Simulation summary

1. trigonal magnesium hafnium nitride Mg2HfN2 (P-3m1, #164): r2SCAN+rVV10 calculated density 6.35 g/cm3, energy relative to the most stable decomposition products 115 meV/atom, atomization energy per atom 5.26 eV atom⁻¹, electronic DOS g(EF) 0.19 per eV per atom
2. tetragonal zirconium niobium nitride ZrNb10N (P4/nmm, #129): r²SCAN mean atomic volume 17.1 Å^3/atom
3. monoclinic LaO(O2) (C2/m, #12): HSE06 calculated E_gap 1.47 eV
4. delta-GeS2 (I41/acd): r2SCAN+rVV10 shear modulus G 13 GPa, modulus of elasticity 31 GPa; vs experiment: GeS2 (amorphous): shear modulus = 6.06 GPa (glass, listed for glass transition range), Young's modulus = 20 GPa